tetragonal Hf<sub>2</sub>TiNbO<sub>8</sub> in I-4m2 was studied in r²SCAN, where its net magnetic moment equals 0.1 μB per atom. Within TPSS, a neutral O vacancy (site 1 of 3) in HfZr3O8 in Immm (24-atom cell, from the pure elements) (remark: doubtful: it includes the strain energy of another functional's geometry) is found to have a formation energy of 6.9 eV. Within vdW-DF-cx, neutral Zr<sub>Hf</sub> (site 2 of 2) in tetragonal ordered Hf<sub>0.75</sub>Zr<sub>0.25</sub>O<sub>2</sub> in I-42m (vs. pure elements, 24 atoms/cell) (remark: doubtful: it includes the strain energy of another functional's geometry) is found to have a formation energy of 0.2 eV. Al substituting for Ga in Ta3Ga2 in P4/mbm (1 in 12) was studied in optB88-vdW (remark: doubtful: it includes the strain energy of another functional's geometry), where its substitution energy equals 0.0 eV. rhombohedral ZnSiN<sub>2</sub> in R3m was studied in GGA-PBE, where its shear modulus (Hill average) equals 90.25 GPa, its Young's modulus (Hill average) equals 229.6 GPa, its elastic constant C11 equals 313.4 GPa and its elastic constant C12 equals 109.9 GPa. Within GGA-PBE, the (0001) surface of alpha-Zr in P63/mmc (7.7 Å film) is found to have a density of states within about 0.2 eV of the Fermi level of 1.770 states/eV per atom. kyanite (Al<sub>2</sub>SiO<sub>5</sub>) was studied in HSE06@PBE, where its calculated widest gap near the Fermi level equals 7.740 eV and its calculated gap between filled and empty levels equals 7.740 eV. Measurements on it find a band gap of 9.4 eV (kyanite, 300 K, normal-incidence specular reflectance). Neutral Sc<sub>In</sub> in monoclinic ScCu<sub>3</sub>In<sub>2</sub>O<sub>6</sub> in C2/m (calculated in a cell of 36 atoms) was studied in GGA-PBEsol, where its mean outward shift of the defect site's first shell of neighbours equals -0.056 Å and its largest shift of a host atom equals 0.059 Å. Within GGA-PBEsol, neutral V<sub>N</sub> (site 6 of 7) in triclinic Hf<sub>7</sub>ZrCN<sub>7</sub> in P1 (calculated in a cell of 32 atoms) is found to have a density of states within about 0.4 eV of the Fermi level of 0.256 states/eV per atom. Al2 Ga1 In1 N3 P1 in Pm, No. 6 was studied in GGA-PBE, where its calculated band gap equals 0.0 eV. Within MACE-MPA-0 (machine-learned potential), the (001) surface of rock-salt MnO in Fm-3m (6.7 Å film) (remark: not the ground state) is found to have a surface energy of 0.6 J/m². 3R-GaSe was studied in r²SCAN+D3(BJ), where its hole mass (harmonic mean over directions) equals 0.314 m_e. In experiments on GaSe (phase not stated), the hole mass is 0.5 m_e (density-of-states, approximate value, p-type, Hall constant). Within GGA-PBE, the (11-20) facet of trigonal InAl<sub>2</sub>Sb<sub>3</sub> in P3m1 (thickness t = 6.6 Å) is found to have an electron affinity of 4.8 eV. Within LDA (VWN), Al substituting for Ta in 1T-TaSe2 in P-3m1 (under -3% of biaxial strain in the (0001) plane, 25% Al) is found to have a density of states within about 0.4 eV of the Fermi level of 0.310 states/eV per atom. The (001) facet of tetragonal ZnBi<sub>2</sub>O<sub>6</sub> in P4<sub>2</sub>/mnm (thickness t = 19.9 Å) was studied in GGA-PBE, where its work function equals 6.7 eV. Within GGA-PBEsol, tetragonal ordered Si<sub>0.5</sub>Ge<sub>0.5</sub>C in P4/mmm is found to have a density of states within about 0.2 eV of the Fermi level of 0.346 states/eV per atom and a mean Fermi velocity of 5.405 10⁵ m/s. Within GGA-PBEsol, the (110) facet of cubic LiMgPtSn in F-43m (thickness t = 4.5 Å) is found to have a mean distance to the nearest neighbour of 2.679 Å, a distance between the film's outermost nuclei of 2.652 Å and a shortest distance between two atoms of 2.634 Å. cubic ordered GaSb<sub>0.75</sub>P<sub>0.25</sub> in P-43m was studied in r²SCAN, where its lattice constant a equals 5.962 Å. Within HSE, a two-dimensional crystal of HfSSe (remark: doubtful) is found to have an electron affinity of 4.7 eV. Within GGA-PBEsol, the (100) surface of In2SeS in Pmn21 (6.1 Å film) is found to have a mean distance to the nearest neighbour of 2.496 Å, a distance between the film's outermost nuclei of 4.419 Å and a shortest distance between two atoms of 2.359 Å. The (100) facet of orthorhombic ordered Mg<sub>0.5</sub>Zn<sub>0.5</sub>F<sub>2</sub> in Cmmm (thickness t = 13.4 Å) was studied in LDA+U (remark: doubtful: it includes the strain energy of another functional's geometry), where its surface energy equals 0.8 J/m². A neutral O vacancy (site 2 of 3) in GeSi3O8 in Cmmm (24-atom cell) was studied in LDA, where its calculated widest gap near the Fermi level equals 3.006 eV and its calculated gap between filled and empty levels equals 3.006 eV. O<sub>P</sub> (9-fold site) in hexagonal MgRh<sub>6</sub>P<sub>4</sub> in P-6m2 (substitution level 1/12) was studied in GGA-PBEsol, where its substitution energy equals 3.1 eV. Within HSE, P<sub>O</sub> in a sheet of H<sub>2</sub>CdO<sub>2</sub> (25% P-doped) (remark: doubtful: the step to a band edge, which was taken from another method's bands, may not hold here) is found to have a calculated gap between filled and empty levels of 0.000 eV.